DFT results

HfN4NbZr2 (space group R3m), uniaxial strain ∥ [0001]: +1.5%, transverse dimensions constant | PBEsol | average nearest-neighbor distance: 2.244 Å | minimum distance from Nb to its nearest neighbors: 2.225 Å | longest Nb–X distance (X = first-shell neighbor): 2.255 Å